Calculated properties

With r²SCAN, we obtain for Rb$_{2}$Mo$_{2}$O$_{7}$ (Ama2) a mean net atomic charge of Rb from Bader analysis of 0.90 e, a mean net atomic charge of Mo from Bader analysis of 2.73 e and a mean net atomic charge of O from Bader analysis of -1.04 e.